At the r2SCAN meta-GGA level, an O atom (bonded to 2 Ga and 1 Zn; 3.48 Å from the defect) at interstitial H (charge +1; as a hydroxyl; nearest metals Ga at 2.3 Å, Ga at 2.6 Å, In at 2.7 Å, Zn at 3.0 Å and Ga at 3.2 Å) in a-InGaZnO (In:Ga:Zn = 1:4:1) (remark: such values missed their lab check; a learned potential made the glass) shows a quadrupole coupling C_Q of ¹⁷O of 4.90 MHz and a field-gradient asymmetry η of 0.35.